* amorphous InGaZnO4 quenched at 270 K/ps, O atom (bonded to 2 Ga and 1 Zn; 3.66 Å from the defect) at interstitial H (charge +1; as a hydroxyl; nearest metals Zn at 2.5 Å, Zn at 2.5 Å, In at 2.7 Å, Ga at 3.0 Å and Ga at 3.0 Å): r²SCAN (remark: not checked against measurements; a learned potential made the glass; without the cell's charged background, about 0.2 eV higher per unit of positive charge; with the core hole its sign may differ) initial-state chemical shift of the O 1s binding energy from its mean in the defect-free film 0.26 eV, O 1s BE shift (initial state only, same atom, defective minus pristine) 0.04 eV